Q: What does DFT-LDA give for a sheet of Pb8S4TeSe3 (remark: doubtful: it includes the strain energy of another functional's geometry)?
A: The formation energy per atom is -0.36 eV/atom.

Q: What does HSE03 give for a tetragonal FeCuCa<sub>2</sub>O<sub>3</sub>Se(100) slab (space group P4/nmm) (3.8 Å slab)?
A: The highest spin magnetic moment among all atomic sites is 3.796 μ_B.